TaNb2Ag6 (space group R-3m)
functional: vdW-DF-C09
remark: doubtful: it includes the strain energy of another functional's geometry
ΔH_mix relative to NbAg2 (P6/mmm) and TaAg2 (P6/mmm): -0.173 meV/atom